tungsten disilicide, (110)-oriented film, ~9 Å thick by PBEsol → unit cell dimension a 4.535 Å, b-axis lattice constant 7.827 Å, average distance from each atom to its closest neighbor 2.525 Å, out-of-plane distance between the outermost atoms 6.909 Å
Ga3Al3AsSb5 (P1, No. 1), point defect As_Sb× (site 3 of 5), vs. pure elements, 24 atoms/cell by PET-OMat-S (machine-learned potential) → E_f -0.5 eV
K4IrO4 (I4/m) by r2SCAN+D3(BJ) → highest spin magnetic moment among all atomic sites 1.171 μB
LaAgO2 (P63/mmc, No. 194), (11-20) slab, 5.8 Å slab by PBE+D3(BJ) → calculated E_gap 2.2 eV
Mg6SiGe2 (Immm, No. 71) by PBEsol → unit cell dimension a 4.491 Å, b-axis lattice constant 6.345 Å, lattice parameter c 13.46 Å
LiMg2 (P63/mmc, No. 194), (0001) slab, 22.7 Å slab by r2SCAN+D3(BJ) (remark: doubtful: it includes the strain energy of another functional's geometry) → specific surface energy 0.9 J/m2
NaCl-type indium monoselenide by LDA → B0 66 GPa; vs experimental value: bulk modulus = 51.2 GPa (rock-salt, high-pressure phase, equation of state extrapolated to zero pressure, powder XRD)
CaLa3Sn2 (P-3m1, No. 164) by PBE → D(E) averaged from about 0.4 eV below to about 0.4 eV above EF 1.093 states/eV per atom